compound, symmetry, method, remark, formation energy [eV per atom]
monoclinic CdMg2Te4Zn, "Cm, no. 8", GGA-PBE, -, -0.7
monoclinic NbO5Ta, "P2/m, no. 10", SevenNet-l3i5 (machine-learned potential), -, -2.7
Ba2CuO2Br, R-3m, revTPSS, doubtful: it includes the strain energy of another functional's geometry, -2.0
tetragonal AlCuIrNi, "P4mm, no. 99", GGA-PBE, doubtful: it includes the strain energy of another functional's geometry, -0.2
cubic HfInZr2, "Fm-3m, no. 225", r²SCAN+rVV10, doubtful: it includes the strain energy of another functional's geometry, -0.1
rhombohedral IMgNZn, "R3m, no. 160", GGA-PBE, -, -0.2
In4N3F3, C2, r²SCAN+D3(BJ), doubtful: it includes the strain energy of another functional's geometry, -1.1
La2Al3Pb, Pmm2, GGA-PBE, -, -0.4